DFT results

When a neutral missing iridium atom (VIr) in tantalum iridium silicide TaIrSi (No. 62) (periodic cell with 24 atoms) is calculated with r2SCAN+D3(BJ)-ATM, the density of electronic states g(E) within roughly 0.4 eV on either side of the Fermi level is 0.361 states/eV per atom.
When the barium strontium arsenide Ba3SrAs (No. 166) is calculated with PBEsol, the density of electronic states g(E) within roughly 0.4 eV on either side of the Fermi level is 1.234 states/eV per atom.
We ran vdW-DF-C09 on Pt5ZnAs (P4/mmm) and found that its density of electronic states g(E) within roughly 0.4 eV on either side of the Fermi level is 0.477 states/eV per atom.
When a neutral manganese antisite on the niobium site (MnNb) (site 4 of 5) in intermetallic Nb14WMn (No. 123) (periodic cell with 32 atoms) is calculated with PBEsol, the density of electronic states g(E) within roughly 0.4 eV on either side of the Fermi level is 1.137 states/eV per atom.
When a platinum-for-copper substitution (PtCu) in intermetallic SrAgCu (No. 119) (1 in every 10 substituted) is calculated with HSE06, the density of electronic states g(E) within roughly 0.4 eV on either side of the Fermi level is 0.337 states/eV per atom.
We ran HISS on Sr3CaY2O6 (Cm) and found that its density of electronic states g(E) within roughly 0.4 eV on either side of the Fermi level is 0.186 states/eV per atom and its alloy formation enthalpy from the P-3m1 parent compounds Ca2YO3 and Sr2YO3 is 10.49 meV per atom.
We ran HISS on a neutral Ge vacancy in BaAuGe (P63/mmc) (24-atom cell) and found that its density of electronic states g(E) within roughly 0.4 eV on either side of the Fermi level is 0.519 states/eV per atom.
We ran r2SCAN on a neutral missing gallium atom (VGa) (next to 8 Ga and 4 Hf) in intermetallic Hf2MoGa5 (No. 139) (periodic cell with 32 atoms) and found that its density of electronic states g(E) within roughly 0.4 eV on either side of the Fermi level is 0.448 states/eV per atom.
We ran rev-vdW-DF2 on the calcium ruthenium oxide Ca2Ru2O7 (No. 141) and found that its density of electronic states g(E) within roughly 0.4 eV on either side of the Fermi level is 0.653 states/eV per atom.
We ran LDA on Hf3TaS2Te6 (No. 10) and found that its density of electronic states g(E) within roughly 0.4 eV on either side of the Fermi level is 0.417 states/eV per atom.
When a bismuth-for-lead substitution (BiPb) in titanium lead oxide Ti6Pb2O (No. 164) (1 in every 6 substituted) is calculated with LDA, the density of electronic states g(E) within roughly 0.4 eV on either side of the Fermi level is 1.084 states/eV per atom.
When intermetallic Ti4MoRh11 (No. 40) (pair in the far arrangement) is calculated with HSE06, the density of electronic states g(E) within roughly 0.4 eV on either side of the Fermi level is 0.612 states/eV per atom.
When Ca5TaN4F2 (Amm2) is calculated with r2SCAN+SOC (remark: doubtful: a missing or small moment may come from starting with too little spin, or none), the density of electronic states g(E) within roughly 0.4 eV on either side of the Fermi level is 0.197 states/eV per atom.
We ran r2SCAN on an aluminum-for-nickel substitution (AlNi) (next to 5 Ge, 3 Ni, 1 Pd and 1 Si) in Pd4Ni4Ge5Si3 (No. 6) (1 in every 8 substituted) and found that its density of electronic states g(E) within roughly 0.4 eV on either side of the Fermi level is 0.307 states/eV per atom.
When a copper-for-rhodium substitution (CuRh) in intermetallic SrMgRh4 (No. 216) (25% Cu doping) is calculated with OFR2, the density of electronic states g(E) within roughly 0.4 eV on either side of the Fermi level is 0.942 states/eV per atom.
When a neutral Ni vacancy (12-fold site) in HfNi6Si4 (P-6m2) (33-atom cell) is calculated with r2SCAN+rVV10 (remark: doubtful: the average over energy may be far from the value at the Fermi level itself, and can even change the other way), the density of electronic states g(E) within roughly 0.4 eV on either side of the Fermi level is 0.451 states/eV per atom.